Calculated properties

Formula, Symmetry, Case, Theory, Remark, Result
Zn₄SeTe₃, #156, -, DD-r2SCANH, -, calculated band gap 1.87 eV
half-Heusler CuMgBi, -, at 3 GPa, HSE, -, volume 20.7 Å³/atom
GaAsO₄, #65, -, BLYP, -, hole mass (harmonic mean over directions) 1.374 m_e
Ta₂Mo, #12, -, r²SCAN, -, mean distance from the Ta site to its 14 nearest neighbours 3.006 Å
GeSi5, Imm2, -, HSE, -, calculated band gap 1.13 eV
SrCa₅Ga₄As₈, #5, -, HISS, -, electron effective mass 0.34 m_e
LiK₂AgO₂, #139, -, HSE, -, calculated band gap 3.05 eV
PbBe4SSe4, I-4m2, -, PET-MAD-S 1.6 (machine-learned potential), doubtful: the cell is unstable against strain in DFT, elastic constant C11 118.1 GPa; elastic constant C12 19.06 GPa; elastic constant C13 51.18 GPa; elastic constant C33 115.0 GPa; elastic constant C44 -197.0 GPa
MgScCuSn, #216, on the lattice of MgScPdSn, AM05, doubtful, density of states within about 0.2 eV of the Fermi level 0.380 states/eV per atom; mean Fermi velocity 4.474 10⁵ m/s
ScHfNi, #129, -, r²SCAN, -, volume 19.6 Å³/atom
Pb6ZnTe7, I4/mmm, -, GFN1-xTB (tight binding), -, volume 29.6 Å³/atom
La₅YAu₄In₂, #107, -, PET-OMat-S (machine-learned potential), -, volume 27.7 Å³/atom
In₃Ga₃NPSb₄, #25, -, PET-OMat-S (machine-learned potential), -, formation energy -0.02 eV/atom
CoNiB₂, #38, -, LDA, doubtful: it includes the strain energy of another functional's geometry, formation energy -0.36 eV/atom
Sr2SnSi2, P2/m, -, PET-OMat-S (machine-learned potential), -, highest zone-centre vibration of the computed cell 388.6 cm⁻¹
Ag₂GaInS₄, #82, -, HSE, -, calculated smallest direct gap 1.861 eV
LuScZnIn, I4/mmm, +3% biaxial strain in the (110) plane, GGA-PBEsol, -, lowest optical phonon at the zone centre (negative if imaginary) 60.20 cm⁻¹
ZrSn₃S₇Se, #160, -, HSE, -, calculated band gap 1.43 eV
Pd7Cd, Fm-3m, -, r2SCAN+D3(BJ), -, density of states within about 0.2 eV of the Fermi level 1.330 states/eV per atom
Ta₃Pd₂, #139, +1% biaxial strain in the (001) plane, SevenNet-0 (machine-learned potential), -, volume 17.1 Å³/atom
InBNP, #160, at 15 GPa, HSE, -, calculated smallest direct gap 1.158 eV
A15 Nb₃Rh, -, -1% biaxial strain in the (111) plane, GGA-PBEsol, -, "density of states within about 0.2 eV of the Fermi level 0.793 states/eV per atom; energy relative to the unstrained cell 3.048 meV/atom; mean in-plane stress, positive in tension -2.986 GPa"
YAlF₆, #225, -, HSE, -, calculated smallest direct gap 9.557 eV
Rb₂LiIrI₂Br₄, #12, -, r²SCAN, -, highest zone-centre vibration of the computed cell 271.7 cm⁻¹; energy of mixing from Rb2LiIrBr6 and Rb2LiIrI6 in the P-3m1 structure -0.672 meV/atom
Cs₂NaRhCl₆, #225, -, PET-OMat-S (machine-learned potential), -, formation energy -1.61 eV/atom
Rh₂NiGe, #123, -, r²SCAN, -, volume 12.9 Å³/atom
Mg₂ZnHg₃Se₃Te₃, #8, -, HSE, -, calculated smallest direct gap 0.842 eV
HgPb₂I₄, #12, -, SOGGA11, doubtful: it includes the strain energy of another functional's geometry, formation energy -0.49 eV/atom
CdHgSSe, #160, -, MACE-MPA-0 (machine-learned potential), -, elastic constant C44 11.59 GPa; Poisson's ratio (Hill average) 0.358; longitudinal speed of sound in a polycrystal 3.151 km/s; transverse speed of sound in a polycrystal 1.482 km/s; elastic Debye temperature 162.3 K
W₂OF₈, #12, -, HSE, -, calculated band gap 1.06 eV
AuCdAlTe₃, #8, -, r²SCAN, -, volume 31.8 Å³/atom
SrN₃Br, #11, -, HSE, -, electron effective mass 1.00 m_e